WC predicts that mercury substituting for yttrium (Hg_Y) in YAlN2 (R-3m, No. 166) (1 in 7) (remark: doubtful: it includes the strain energy of another functional's geometry) has a ΔE_sub of 5.99 eV.
r2SCAN meta-GGA predicts that V substituting for Mo in WMoO6 (P4/nmm) (1 in 4) has a ΔE_sub of 1.05 eV.
DFT (PBE) gives a substitutional hafnium impurity (Hf_Li) in Li (Im-3m, No. 229) (1 in 54) a ΔE_sub of 2.08 eV.
DFT (PBE) gives Ga substituting for Al (next to 8 Rh) in IrRh4Al5 (P4/m) (1 in 15) (remark: doubtful: it includes the strain energy of another functional's geometry) a ΔE_sub of 0.91 eV.
DFT-LDA gives I substituting for Se in 1T-SnSe2 (P-3m1) (1 in 18) (remark: doubtful: it includes the strain energy of another functional's geometry) a ΔE_sub of -0.42 eV.
SevenNet-0 (machine-learned potential) predicts that phosphorus substituting for silicon (P_Si) (next to 4 Sn) in Si3GeSn2 (Imm2, No. 44) (1 in 15) has a ΔE_sub of -0.18 eV.
DFT (PBEsol) gives germanium substituting for aluminum (Ge_Al) (site 3 of 4) in kyanite (Al2SiO5) (1 in 8) a ΔE_sub of 5.94 eV.
DFT-LDA predicts that P substituting for S (3-fold site) in a sheet of Bi4S3Te3 (1 in 6) (remark: doubtful: it includes the strain energy of another functional's geometry) has a ΔE_sub of 1.96 eV.
r2SCAN meta-GGA predicts that Ba substituting for Sr in SrGa2 (P6/mmm) (1 in 8) has a ΔE_sub of 0.14 eV.
MACE-MPA-0 (machine-learned potential) predicts that nickel substituting for chromium (Ni_Cr) in NbCrP (Pnma, No. 62) (1 in 8) has a ΔE_sub of -0.29 eV.
DFT (PBE) gives Ag substituting for Si (site 4 of 4) in SiO2 (P1) (1 in 8) a ΔE_sub of 11.59 eV.
r2SCAN meta-GGA gives sulfur substituting for carbon (S_C) (next to 2 Cr, 3 Ti and 1 V) in Ti4VCrC4 (P-1, No. 2) (1 in 12) (remark: doubtful: it includes the strain energy of another functional's geometry) a ΔE_sub of 0.53 eV.
r2SCAN meta-GGA predicts that indium substituting for copper (In_Cu) in Sn3CuO4 (P4mm, No. 99) (1 in 4) (remark: doubtful: it includes the strain energy of another functional's geometry) has a ΔE_sub of -1.51 eV.
r2SCAN meta-GGA predicts that phosphorus substituting for carbon (P_C) (next to 4 Si) in WSiC2 (P3m1, No. 156) (1 in 16) has a ΔE_sub of 0.84 eV.
DFT-LDA predicts that fluorine substituting for oxygen (F_O) (5-fold site) in Ti4O5 (I4/m, No. 87) (1 in 20) (remark: doubtful: it includes the strain energy of another functional's geometry) has a ΔE_sub of 1.87 eV.
DFT-LDA predicts that Si substituting for Sb (site 1 of 5) in Ga4AlSb5 (Cm) (1 in 15) (remark: doubtful: it includes the strain energy of another functional's geometry) has a ΔE_sub of 0.64 eV.